First-principles data

Q: What does r2SCAN meta-GGA give for substitutional B on Si sites at the (011) twin boundary of MnP-type NiSi (solute concentration at the boundary of 1 atom/0.66 nm²) (remark: not checked against measurements)?
A: The segregation energy from a substitutional site in bulk NiSi (negative if bound) (most stable site) is -0.19 eV.